cesium aluminum tungstate (R-3m) | DFT-r2SCAN | atomic volume: 19.8 Å³/atom
Pt3Re (R-3m) | DFT-r2SCAN | modulus of rigidity (G): 99 GPa | Young's modulus of elasticity: 267 GPa
Ta3S2 (Aem2) | DFT-r2SCAN | equilibrium crystal shape (ECS) elongation: 1.89 | flatness of the Wulff construction: 3.88 | surface area fraction of the dominant form on the equilibrium crystal shape: 71 % | mean surface energy of the equilibrium morphology: 0.47 J/m2 | formation energy E_f of 5 nm NPs: -0.768 eV per atom | sphericity Ψ of the equilibrium particle shape: 0.58
GeV2O4 (Fd-3m) | DFT-r2SCAN | maximum magnetic moment on an individual atom: 2.07 μB | spontaneous magnetization: 0.00 T | min(E_non-FM) − EFM: -338.9 meV per magnetic atom
SmYGe2 (Cmcm) | DFT-r2SCAN | incompressibility: 80 GPa
Th2As2S (Pnma) | r2SCAN+rVV10 | net magnetization: 0.00 μB/atom
InLi2 (P-3m1) | DFT-r2SCAN | net magnetization: 0.00 μB/atom
LiMg2CdAlS5 (C2), (051) surface | r2SCAN+rVV10 | surface energy σ: 0.80 J/m2
AlSc4Y7N12 (Cm) | HSEsol | net magnetization: 0.00 μB/atom
Ra2CdO3 (Imm2) | r2SCAN+rVV10 | atomic volume: 20.1 Å³/atom
(10-1)-oriented Al2Te2Se surface (Cc), against: water | band alignment in G0W0 (on r2SCAN's bands) | G₀W₀ ionisation potential (IP): 7.04 eV | E_vac − E_CBM (G_0W_0): 3.60 eV | height of the G0W0 conduction band minimum above the proton reduction level at pH 7: 0.43 eV | G0W0 driving force for oxygen evolution at pH 7: 1.79 eV | lower of the G0W0 driving forces for HER and OER on the most stable facet at pH 7: 0.43 eV
(101)-oriented GaFe surface (P4/mmm), slab: large | DFT-r2SCAN | E_ads(F) from r2SCAN: -0.50 eV
GaCoMn2 (P4/nmm) | DFT-r2SCAN | ρ: 7.65 g/cm^3 | E_hull (compound itself excluded from the hull): 15 meV per atom | cohesion energy: 3.76 eV per atom | total DOS at the Fermi energy: 0.40 per eV per atom
(010)-oriented AlGaAgNaO4 surface (Pc) | DFT-r2SCAN | ionization energy: 4.96 eV
Ni3ZnN (Pm-3m) | DFT-r2SCAN | ρ: 8.21 g/cm^3 | E_hull (compound itself excluded from the hull): -8 meV per atom | cohesion energy: 4.22 eV per atom | total DOS at the Fermi energy: 0.48 per eV per atom
MoNb2O8 (P1) | DFT-r2SCAN | incompressibility: 140 GPa
Ni5GeSb (Cmcm) | DFT-r2SCAN | modulus of rigidity (G): 33 GPa | Young's modulus of elasticity: 84 GPa
Ba2Na2RbH5Br2 (I4/mmm) | DFT-r2SCAN | ρ: 3.58 g/cm^3 | E_hull (compound itself excluded from the hull): 37 meV per atom | cohesion energy: 2.75 eV per atom
PdHg7Ag16Ge8S32 (P1) | r2SCANh | maximum magnetic moment on an individual atom: 0.87 μB | spontaneous magnetization: 0.02 T
CaSrSi (Pnma) | DFT-HSE06 | calculated smallest direct gap: 0.84 eV | bandgap calculated with spin–orbit coupling (SOC): 0.83 eV
tantalum(V) nitride (Cmcm) | DFT-r2SCAN | mean surface energy of the equilibrium morphology: 1.31 J/m2 | surface area fraction of the dominant form on the equilibrium crystal shape: 43 % | flatness of the Wulff construction: 1.06 | equilibrium crystal shape (ECS) elongation: 1.07 | sphericity Ψ of the equilibrium particle shape: 0.87 | formation energy E_f of 5 nm NPs: -1.131 eV per atom
Sn2In2Zn3Sr6Se16 (I213) | r2SCAN+rVV10 | incompressibility: 42 GPa
In2BeMg5Li2Te10 (P1) | derived from HSE06, and from the study of doping limits (r2SCAN+rVV10, against HSE06's band edges) | energy difference between the n-type and p-type doping limits: 0.65 eV
Al15Lu17O48 (R-3) | DFT-r2SCAN | incompressibility: 175 GPa